Computed values

compound, case, method, remark, ε⊥(0) relative to c at fixed strain, clamped static relative permittivity along the c axis
Ge-doped wurtzite Al0.75Sc0.25N with Ge on 12.5% of cation sites and charge-compensating vacancies on 4.17% of cation sites, "stress-free, Al28Sc12Ge6N48 SQS supercell, one configuration", LDA, -, 9.90, 14.66
wurtzite AlN with 12.5% Mg and 4.17% W on the cation sublattice, "stress-free, Al40Mg6W2N48 SQS supercell, one configuration", r2SCAN, -, 8.55, 10.79
wurtzite Ga0.75Sc0.25N alloyed with Gd at 4.17% of the cation sites, "stress-free, Ga34Sc12Gd2N48 SQS supercell, one configuration", LDA, not checked against measurements, 11.01, 13.51
wurtzite ZnO alloyed with Be at 25% of the cation sites, "film orientation (0001), +2% biaxial strain, Zn36Be12O48 simulation cell, one quasi-random structure", r2SCAN, not checked against measurements, 9.43, 10.20
wurtzite GaN alloyed with Y at 8.33% of the cation sites, "film orientation (0001), -2% biaxial strain, Ga44Y4N48 simulation cell, one quasi-random structure", PBEsol, not checked against measurements, 10.24, 11.75
wurtzite ZnO alloyed with Cd at 8.33% of the cation sites, "stress-free, Zn44Cd4O48 SQS supercell, one configuration", LDA, not checked against measurements, 9.91, 10.62
wurtzite ZnO alloyed with Mg at 66.7% of the cation sites, "film orientation (0001), +2% biaxial strain, Mg32Zn16O48 simulation cell, one quasi-random structure", r2SCAN, not checked against measurements, 6.39, 8.34
"wurtzite AlN with substitutional Be on 18.8% of cations, charge-compensated by N vacancies on 6.25% of the N sublattice", "stress-free, Al39Be9N45 SQS supercell, one configuration", r2SCAN+rVV10, -, 7.71, 9.11
wurtzite GaN with Sc on 33.3% of the cation sites, "(0001) film at +2% biaxial strain, one quasi-random Ga32Sc16N48 cell", r2SCAN, not checked against measurements, 11.22, 14.77
"oxygen-deficient wurtzite Zn0.67Mg0.33O (4.17% of O sites vacant, no charge compensation)", "stress-free, Zn32Mg16O46 SQS supercell, one configuration", r2SCAN+rVV10, not checked against measurements, 7.82, 8.83
wurtzite AlN alloyed with Y at 8.33% of the cation sites, "film orientation (0001), -1% biaxial strain, Al44Y4N48 simulation cell, one quasi-random structure", PBEsol, not checked against measurements, 8.84, 10.67
In-doped wurtzite Zn0.67Mg0.33O with In on 8.33% of cation sites and charge-compensating vacancies on 4.17% of cation sites, "stress-free, Zn26Mg16In4O48 SQS supercell, one configuration", LDA, not checked against measurements, 7.75, 11.67
wurtzite Al0.75Sc0.25N with Si on 2.08% of the cation sites and C on 2.08% of the anion sites, "stress-free, one quasi-random Al35Sc12SiCN47 cell", LDA, -, 9.51, 12.88
wurtzite polymorph of Al0.75Sc0.25N with 2.08 vacancies per 100 cation sites charge-balanced by 2.08 vacancies per 100 N sites, "stress-free, Al35Sc12N47 SQS supercell, one configuration", PBEsol, -, 9.73, 14.07
wurtzite GaN with Mg on 4.17% of the cation sites and O on 4.17% of the anion sites, "stress-free, one quasi-random Ga46Mg2N46O2 cell", LDA, not checked against measurements, 9.66, 10.76
wurtzite GaN with 16.7% Mg and 8.33% Ta on the cation sublattice, "stress-free, Ga36Mg8Ta4N48 SQS supercell, one configuration", HSE06, not checked against measurements, 9.82, 11.10